interstitial hydrogen in low-density amorphous InGaZnO4 (4.75 g/cm³) (averaged over sites) was studied in DD-PBE0 + transition-state theory with r2SCAN prefactors (remark: a learned potential made the glass; not checked against measurements; leaves out hops that are too fast for the theory, which lowers the mean), where its common logarithm of the proton jump frequency in s⁻¹ from one O to another over the lowest barrier, charge state +1, at 250 °C equals 5.8 and its common logarithm of the proton jump frequency in s⁻¹ from one O to another over the lowest barrier, charge state +1, at 400 °C equals 7.4.